DFT results

PtSi in Pnma, MnP-type phase, lattice parameters b < a < c, shear deformation in the (101)[010] system with relaxation of the other stresses | DFT-PBEsol (remark: the same calculation in r2SCAN missed its lab check; in r2SCAN the structure is unstable, or nearly so, even before it's strained; earlier instabilities weren't tested) | ideal shear strength (first peak of the true stress): 7.91 GPa